{"formula": "the aqueous oxidation of the Ge-H bond of Ge(GeH3)3-H (a cluster model of germanium) by H2O2 with HF", "case": "3 further explicit waters, etchant at 1 mol/L, its parts already together, one-step oxidation", "xc": "LC-ωPBE-D3(BJ)/SMD//B3LYP-D4", "remark": "this method missed its lab check; B3LYP-D4 and ωB97M-V disagree, so the saddle may be misplaced; ωB97M-V's barriers for Ge and SiGe are far above those from measured etch rates", "Gibbs energy barrier at 25 °C (largest rise from the reactants or any minimum reached first) [kJ/mol]": 157.4, "log10 of the Eyring rate per bond in s⁻¹ (25 °C, 1 mol/L of preassociated etchant)": -14.8}